Within transition-state theory on rev-vdW-DF2//r2SCAN+rVV10, the reaction O-H* + Si(OH)(OtBu)3 → O-Si(OH)(OtBu)2* + tBuOH (Si(OH)(OtBu)3 = tris(tert-butoxy)(hydroxy)silane) on SiOCH model surface of methylated a-SiO2 (2.8 Si-CH3/nm², 1.4 OH/nm²) (1.45 nm² cell, gas at 10 Pa) (remark: this method missed its lab check on sticking probabilities; one patch of a glass that a learned potential made; the slab may have a lower form) is found to have a log₁₀ of the net reaction rate per surface site (s⁻¹) at 150 °C, side reactions ignored of -6.5, a log₁₀ of the net reaction rate per surface site (s⁻¹) at 250 °C, side reactions ignored of -6.1, a log₁₀ of the net reaction rate per surface site (s⁻¹) at 350 °C, side reactions ignored of -5.8 and a log₁₀ of the net reaction rate per surface site (s⁻¹) at 450 °C, side reactions ignored of -5.6.

The reaction CH3S* + H2 → MeSH + H* at a full inhibitor layer of methanethiol (bound by MeSH + OH* → CH3S* + H2O; 4.5 per nm²) on amorphous Al2O3 with 7.2 OH/nm² (1.11 nm² cell, gas at 10 Pa) was studied in transition-state theory on optB88-vdW//r2SCAN+rVV10 (remark: r2SCAN+rVV10 missed its lab check on layers' densities and losses; one patch of a glass that a learned potential made; the slab has a lower form), where its log₁₀ of the net reaction rate per surface site (s⁻¹) at 150 °C, side reactions ignored equals -15.6, its log₁₀ of the net reaction rate per surface site (s⁻¹) at 250 °C, side reactions ignored equals -12.1, its log₁₀ of the net reaction rate per surface site (s⁻¹) at 350 °C, side reactions ignored equals -9.8 and its log₁₀ of the net reaction rate per surface site (s⁻¹) at 450 °C, side reactions ignored equals -8.1.

The reaction HfCl4 → HfCl3* + Cl* at a full inhibitor layer of pyrrole (bound by pyrrole → C4H4N* + ½ H2; 4.0 per nm²) on bare Cu(111) (1.48 nm² cell, gas at 10 Pa) was studied in transition-state theory on rev-vdW-DF2//r2SCAN+rVV10 (remark: not checked against measurements; an unconfirmed saddle; the inhibitors move aside, over an unknown barrier; the product can fall back, so it assumes a further step that takes 1 s; with estimated vibrations), where its log₁₀ of the net reaction rate per surface site (s⁻¹) at 150 °C, side reactions ignored equals -3.8, its log₁₀ of the net reaction rate per surface site (s⁻¹) at 250 °C, side reactions ignored equals -5.4 and its log₁₀ of the net reaction rate per surface site (s⁻¹) at 350 °C, side reactions ignored equals -6.5.

Within transition-state theory on optB88-vdW//r2SCAN+rVV10, the reaction Ru(EtCp)2 → C14H17Ru* + H* (by C-H scission, on the surface's metal atoms; Ru(EtCp)2 = bis(ethylcyclopentadienyl)ruthenium) at a full inhibitor layer of bis(dimethylamino)dimethylsilane (bound by SiMe2(NMe2)2 → SiC4H12N* + C2H6N*; 1.1 per nm²), less one molecule per cell, on pristine TiN(100) (1.78 nm² cell, gas at 10 Pa) (remark: not checked against measurements; assumes that the H is carried off; from a constrained structure, not a true saddle; with estimated vibrations) is found to have a log₁₀ of the net reaction rate per surface site (s⁻¹) at 150 °C, side reactions ignored of -1.4, a log₁₀ of the net reaction rate per surface site (s⁻¹) at 250 °C, side reactions ignored of -1.3 and a log₁₀ of the net reaction rate per surface site (s⁻¹) at 350 °C, side reactions ignored of -1.2.